PBE+D3(BJ) run on Li2SnN2 in P-3m1, no. 164, (11-20) facet, 8.1 Å thick finished: electron affinity χ = 3.60 eV
HSE06@PBE run on α-MoCl3 in C2/m, no. 12, nanosheet, 1 monolayer finished: electron affinity χ = 4.26 eV
HSE06@PBE run on ordered InSe0.5S0.5 in R3m, no. 160, nanosheet, 1 monolayer (remark: doubtful) finished: electron affinity χ = 4.33 eV
GGA-PBEsol run on Ge2TeSe in R3m, (11-20) surface, 8.1 Å film finished: electron affinity χ = 4.15 eV
GGA-PBE run on As4S2OSe3, sheet (remark: doubtful) finished: electron affinity χ = 4.19 eV
PBEsol+D3(BJ) run on SiSSe in P3m1, no. 156, nanosheet, 1 monolayer (remark: doubtful) finished: electron affinity χ = 5.37 eV
GGA-PBE run on ordered Ge0.25Si0.75 in R3m, no. 160, (11-20) facet, 7.8 Å layer with hydrogen surface passivation finished: electron affinity χ = 3.49 eV
r2SCAN meta-GGA run on ordered ZnS0.75Te0.25 in P3m1, no. 156, (11-20) facet, 5.9 Å thick finished: electron affinity χ = 3.34 eV
GGA-PBEsol run on ordered Sn0.5Si0.5O2, (100) surface slab, around 9 Å in thickness, indices relative to the ordered structure's axes finished: electron affinity χ = 5.60 eV
GGA-PBE run on MgZn2Te3 in P3m1, no. 156, (11-20) facet, 4.4 Å thick finished: electron affinity χ = 2.79 eV
HSE06@PBE run on ZnSnI6, sheet finished: electron affinity χ = 5.03 eV
DFT-LDA run on GaBi, (110) surface slab, around 9 angstroms thick, outermost bismuth swapped out for antimony finished: electron affinity χ = 4.38 eV